Simulation summary

4H-SiC, interstitial Pd, with the pure elements as reservoirs | rev-vdW-DF2 with HSE06 band edges (remark: a lower state may be missing; not checked against measurements) | defect formation energy at mid-gap 7.52 eV | energetically most favorable charge state, Fermi level halfway between VBM and CBM 0.00 e
adsorbed MoBr3 on Mo(110) with preadsorbed O at 8.0 atoms/nm², 1.12 nm² cell | RPBE//rev-vdW-DF2 (remark: the same calculation in rev-vdW-DF2 missed its lab check on clean surfaces; the layer rearranges into a higher form than its reference, and a lower one may exist) | ΔE_ads (negative for stable adsorption) -2.34 eV
LaNiP (P63/mmc), r2SCAN structure | PBEsol + Boltzmann transport with a constant relaxation time (remark: the same calculation in r2SCAN missed its lab check on Hall coefficients for a constant mean free path; so anisotropic that a polycrystal's value can lie far from the mean) | weak-field ordinary Hall coefficient at 295 K with the magnetic field along the a axis 8.62 ×10⁻¹⁰ m³/C | ordinary Hall resistivity per unit field ρH/B at 295 K for weak B along c (negative for electron-like conduction) 8.68 ×10⁻¹⁰ m³/C | 295 K ordinary Hall coeff. (low field, avg. over directions, − for electrons, + for holes) 8.64 ×10⁻¹⁰ m³/C
loss of one H atom from adsorbed CH3CH(CH3)NCCH3 to the surface, forming CH3C(CH3)NCCH3* and H*, on Al-terminated CuAl2(001) (θ phase) | harmonic transition-state theory on r2SCAN+rVV10//rev-vdW-DF2 (remark: the same calculation in rev-vdW-DF2 missed its lab check on barriers) | 200 °C forward rate constant, log10(k/s⁻¹) 5.0 | 300 °C forward rate constant, log10(k/s⁻¹) 6.3 | 400 °C forward rate constant, log10(k/s⁻¹) 7.3 | log10 kb (s⁻¹ per site, unit coverages) at 300 °C 8.4
amorphous InGaZnO4 (a-InGaZnO4), Zn atom (with a share of the trapped electrons; neighbours O at 1.95, 2.00 and 2.14 Å; nearest metal Zn at 2.48 Å; 3.54 Å from the defect) at interstitial H (charge -1; as a hydroxyl; nearest metals Zn at 2.3 Å, In at 2.4 Å, Zn at 2.4 Å, Zn at 2.5 Å and Zn at 2.8 Å) | r2SCAN (remark: not checked against measurements; a learned potential made the glass; it may ionize in a larger cell; metals trap two of the electrons, and in HSE06 such forms are almost never as stable as charge +1; includes a lasting rearrangement of the glass; without the cell's charged background, about 0.2 eV higher per unit of positive charge; with the core hole its sign may differ) | ΔEB(Zn 1s, initial state) with respect to the pristine-film Zn average 0.38 eV | initial-state zinc 1s core-electron binding energy minus that of the same atom without the defect 0.43 eV
gaseous AlH3(NH3), name: amminetrihydridoaluminium | CCSD(T)//ωB97X-D3(BJ) (remark: not checked against measurements) | vertical ionization potential 10.14 eV | ionization energy (adiabatic) 8.97 eV
tetragonal BaTiO3 (P4mm, no. 99), Cr atom occupying a Ba lattice site, with the pure elements as reservoirs | HSE06 (remark: the perfect host is probably unstable at 0 K; a hybrid suits this metal reservoir poorly; not checked against measurements) | defect formation energy at mid-gap 2.88 eV | energetically most favorable charge state, Fermi level halfway between VBM and CBM 1 e | energy of formation for net charge +4 with the electron chemical potential at the VBM -1.49 eV | energy of formation for net charge +3 with the electron chemical potential at the VBM -1.45 eV | energy of formation for net charge +1 with the electron chemical potential at the VBM 1.19 eV | energy of formation for net charge 0 with the electron chemical potential at the VBM 3.42 eV
fluorinated (-111) facet of m-ZrO2 carrying 18.0 F per square nanometre, reaction Zr* + F* + H2(g) → ZrH* + HF(g) at a top Zr atom (originally bonded to already come out onto the surface, 6.4 Å from its site, and has 6 F), in a rebuilt form of the surface, 1.33 nm² cell | r2SCAN+rVV10 (remark: not checked against measurements; includes a rearrangement of the surface; the surface has many rebuilt forms, and lower ones may exist; the surface is metastable, as it has a lower form) | ΔE_uptake of the ligand 2.05 eV
wurtzite Al0.67Sc0.33N with Si on 2.08% of the cation sites and C on 2.08% of the anion sites, stress-free, one quasi-random Al31Sc16SiCN47 cell | r2SCAN | basal-plane static dielectric constant at fixed strain 9.57 | static k value along c at fixed strain 13.36
otherwise H-passivated Si(001)-(2 × 1) surface, reaction Si2Cl6(g) → Si2Cl5* + Cl* (dissociative adsorption) at the two atoms of one dimer (bare Si and bare Si), 2.36 nm² cell | transition-state theory on HSE06-D3(BJ)//r2SCAN+rVV10 with a ωB97M-V cluster correction (remark: r2SCAN+rVV10 missed its lab check on barriers) | log10 reaction rate (s⁻¹ per free site, from the gas, 1 Torr, 400 °C) 2.1 | log10 reaction rate (s⁻¹ per free site, from the gas, 1 Torr, 600 °C) 1.6 | log10 reaction rate (s⁻¹ per free site, from the gas, 1 Torr, 800 °C) 1.4 | log10 reaction rate (s⁻¹ per free site, from the gas, 1 Torr, 1000 °C) 1.2 | log10 surface reaction rate constant (s⁻¹, from the adsorbed state, 400 °C) 9.9 | log10 surface reaction rate constant (s⁻¹, from the adsorbed state, 600 °C) 10.4
hafnon (HfSiO4), interstitial H adjacent to a Hf vacancy defect, in its lowest form at each charge | r2SCAN (remark: not checked against measurements) | lowest principal elastic dipole moment at charge -1 and EF = Ev (positive sign: defect expands the lattice) -2.3 eV | intermediate principal value of the force dipole tensor (elastic dipole, positive for dilation of the crystal) in the -1 charge state, EF at the valence band top 8.8 eV | largest elastic dipole eigenvalue at charge -1, Fermi energy at the valence-band maximum (positive if the lattice expands) 13.4 eV
amorphous In-Zn oxide (In:Zn = 1:3), O atom (bonded to 2 In and 2 Zn; 2.86 Å from the defect) at an O vacancy (charge +2; the missing O was bonded to 2 In and 1 Zn; nearest metals In at 2.3 Å, Zn at 2.3 Å, In at 2.7 Å, Zn at 2.8 Å and Zn at 2.9 Å) | LAK on r2SCAN geometries (remark: such values missed their lab check; a learned potential made the glass; the sign means little, as η is near 1) | ¹⁷O quadrupole coupling constant (C_Q) -2.31 MHz
substrate-free HfO2 film 6 cation layers thick, cut parallel to the (110) plane of the tetragonal P42/nmc crystal, indexed on a 3.6 × 3.6 × 5.2 Å cell, with 2 × (O added as a peroxide) on each face per 26 Å² cell | r2SCAN+rVV10 (remark: not checked against measurements) | surface formation energy (mean of both faces, relative to the crystal and free O2 at 0 K) 2.02 J/m² | ΔE vs. bulk m-phase (P21/c) and free O2 at 0 K 673.3 meV per cation | energy of the parent bulk crystal relative to the bulk monoclinic (P21/c) phase 127.8 meV per cation | magnitude of the vacuum-level step across the film 0.01 eV
reaction Ru(tmm)(CO)3* → Ru(tmm)(CO)2* + CO* on Ru(10-11), tmm: trimethylenemethane | rev-vdW-DF2 (remark: this method puts whole depositions too far uphill) | ΔEr (each adsorbed species calculated separately) -0.86 eV
gaseous (tert-butyl)phosphine (PH2(tBu)), C atom (bonded to 3 C and P), isolated molecule | RPBE ΔSCF on r2SCAN+rVV10 geometries | C 1s binding energy (referenced to the vacuum level, calibrated to one measured line) 290.74 eV | shift in C 1s core ionisation energy relative to carbon attached to 4 H in CH4 gas -0.10 eV
gas-phase reaction Si(CH3)2(N(CH3)2)2 + B(OH)(OSiH3)2 → Si(CH3)2(N(CH3)2)(OB(OSiH3)2) + HN(CH3)2, second reactant: a molecular model of boron's hydroxyl; surface modeled: silica | r2SCAN-D4//ωB97X-D3(BJ) (remark: not checked against measurements; part of the path wasn't followed, so the barrier may be higher) | Δ‡H at 298 K (singlet PES, referenced to separated reactants) 40.7 kJ/mol
reaction Ni(tmeda)* → Ni* + tmeda* on Ni-terminated δ-Ni2Si(100) (axes b < a < c), tmeda: tetramethylethylenediamine | r2SCAN+rVV10//rev-vdW-DF2 (remark: the same calculation in rev-vdW-DF2 missed its lab check) | activation energy from the adsorbed reactant 1.01 eV
one Bi atom on free-standing monolayer 1H-MoS2 with Re in place of one Mo | RPBE on r2SCAN+rVV10 geometries (remark: not checked against measurements; assumes that the spin changes freely) | Eb for penetration through the sheet, from the landing site 6.89 eV
low quartz (SiO2), interstitial H adjacent to a Mg atom occupying a Si lattice site, net spin 1 μB at charge 0 and 0 μB at charge -1 | DD-r2SCAN (remark: such values missed their lab check) | vertical photoluminescence energy for electron capture at charge 0 5.02 eV | vertical photoionization energy for electron emission from charge state -1 8.56 eV | vertical photoluminescence energy for hole capture at charge -1 2.02 eV | vertical hole photoionization energy of the defect in charge state 0 5.56 eV
amorphous Ga-Zn-O with Ga:Zn = 1:1, O atom (neighbours Ga at 1.92 Å (which has 4 O), Ga at 1.96 Å (3 O), Zn at 1.97 Å (4 O), Zn at 2.07 Å (4 O); 3.31 Å from the defect) at an O vacancy (charge +1; the missing O was bonded to 2 Ga and 1 Zn; nearest metals Ga at 1.9 Å, Zn at 1.9 Å, Ga at 2.5 Å, Zn at 3.0 Å and Ga at 3.4 Å) | LAK on r2SCAN geometries (remark: a learned potential made the glass; this form is never the stable one in HSE06) | integrated s spin density within the atom's PAW sphere 0.006 electrons | p-electron spin moment of the atom within its PAW sphere 0.055 electrons
single K adatom on a free-standing pristine 1T-TiS2 monolayer, where it lands, in a periodic sheet of 48 atoms | r2SCAN+rVV10 | φ on the metal-atom side 4.29 eV
amorphous mixed oxide of indium, gallium and zinc in the atomic proportions 2:1:1, Zn atom (bonded to 3 O; to 4 O without the defect; 2.26 Å from the defect) at an O vacancy (charge 0; the missing O was bonded to 2 In and 2 Zn; nearest metals In at 1.3 Å, In at 1.8 Å, Zn at 2.3 Å, Zn at 2.7 Å and Ga at 3.5 Å) | LAK on r2SCAN geometries (remark: such values missed their lab check; a learned potential made the glass; includes a lasting rearrangement of the glass) | zinc-67 quadrupolar coupling C_Q 47.9 MHz
CF3⁻ + CH3CF2 fragmentation channel in DEA to gaseous CF3CF2CH3, parent molecule: 1,1,1,2,2-pentafluoropropane | ωB97M-V//ωB97X-D3(BJ) (remark: not checked against measurements) | 0 K thermochemical limit for the reaction 2.33 eV
W_Ga defect near the interface between amorphous Al2O3 and the amorphous InGa3Zn2O8 beneath it, 0.6 Å into the amorphous InGa3Zn2O8 from interface 1 | r2SCAN (remark: one site in one model; shallow levels aren't counted; includes a wider rearrangement of the stack) | stable charge state q for any EF in the a-InGa3Zn2O8 gap 3 e
β-Si3N4(0001) with 6.0 OH and 6.0 NH per nm², bis(ethylcyclopentadienyl)ruthenium adsorbed on a full inhibitor layer of bis(dimethylamino)dimethylsilane (bound by SiMe2(NMe2)2 + H* → SiC4H12N* + C2H7N; 2.0 per nm²), less one molecule per cell,, 1.50 nm² cell | rev-vdW-DF2//r2SCAN+rVV10 (remark: not checked against measurements; the slab has a lower form) | adsorption energy for molecular (undissociated) adsorption, negative if favorable -1.06 eV
nitrided SiO2 layer on the basal faces of 4H-SiC, O vacancy (charge 0; 4.6 Å into the amorphous SiO2 from the interface at the Si face (0001) of 4H-SiC; nearest its centre are Si at 1.3 Å, Si at 1.3 Å and O at 2.4 Å) in a stack | PBEsol on HSE06 geometries (remark: atoms' shifts narrowly missed their lab check; one small model of the interface) | initial-state Si 2p binding energy shift due to the defect, for a single atom 3.8 Å from the defect centre 0.08 eV | initial-state Si 2p binding energy shift due to the defect, for a single atom 3.9 Å from the defect centre 0.05 eV | initial-state Si 2p binding energy shift due to the defect, for a single atom 4.0 Å from the defect centre 0.03 eV
dissociative electron ionisation of an isolated ZrCl(OH)2 molecule into Zr(OH)2⁺, atomic chlorine and 2 outgoing electrons | r2SCAN-D4//ωB97X-D3(BJ) (remark: not checked against measurements) | 0 K thermochemical limit for the reaction 11.57 eV
V2Al5Ge5 (Cmcm, no. 63), r2SCAN structure, axes a < c < b | PBEsol + Boltzmann transport with a constant mean free path (remark: not checked against measurements) | orbital magnetoresistance with the field perpendicular to the current (three-axis average, field × mean free path = 100 T nm) 2.4 % | orbital magnetoresistance with the field perpendicular to the current (three-axis average, field × mean free path = 1000 T nm) 58 % | orbital LMR at B × MFP = 100 T nm (mean of three axes) 0.80 % | orbital LMR at B × MFP = 1000 T nm (mean of three axes) 13 %
amorphous Ga-Zn-O with Ga:Zn = 1:5, O atom (bonded to 2 Ga and 1 Zn; 2.81 Å from the defect) at an O vacancy holding two H (charge 0; as two H on metals; the missing O was bonded to 4 Zn; nearest metals Zn at 1.7 Å, Zn at 1.8 Å, Zn at 2.8 Å, Zn at 2.9 Å and Zn at 3.7 Å) | LAK on r2SCAN geometries (remark: such values missed their lab check; a learned potential made the glass; the sign means little, as η is near 1) | ¹⁷O quadrupole coupling constant (C_Q) -4.56 MHz
first intermediate in the aqueous cleavage of the Si-O bond of SiH3-OSiH3 (a cluster model of hydrogen silsesquioxane) by acid hydrolysis with H3O⁺, 3 further explicit waters, etchant at 1 mol/L, associative path; at this point: adduct | ωB97M-V/SMD//B3LYP-D4 | Wiberg bond index (WBI) for the Si-O bond to the departing group 0.59 | IAO charge on the central Si atom 0.97 e | q_IAO(leaving O) -0.99 e
Si-terminated (021) surface of C49-TiSi2 containing one O-on-Ti point defect at a depth of 1.3 Å, axes a < c < b, O relaxes off the site | rev-vdW-DF2 (remark: this method missed its lab check on pure metals; the real surface would probably be partly covered by its own adatoms) | substitution energy of O for Ti (O referenced to gas-phase H2O minus H2, Ti to solid Ti) 1.73 eV | segregation energy E_seg with respect to the same type of site at a depth of 4.5 Å (negative if this site is favoured) -1.57 eV
H-terminated InP(001)-(2×2), neutral Al atom on In's site, one H on each dimer, 1.39 nm² cell | HSE06-D3(BJ)//r2SCAN+rVV10 (remark: r2SCAN+rVV10 missed its lab check) | segregation energy from the tenth atomic layer to the second atomic layer (negative if favourable) 0.12 eV | segregation energy from the tenth atomic layer to the fourth atomic layer (negative if favourable) -0.21 eV | segregation energy from the tenth atomic layer to the sixth atomic layer (negative if favourable) 0.00 eV | segregation energy from the tenth atomic layer to the eighth atomic layer (negative if favourable) -0.06 eV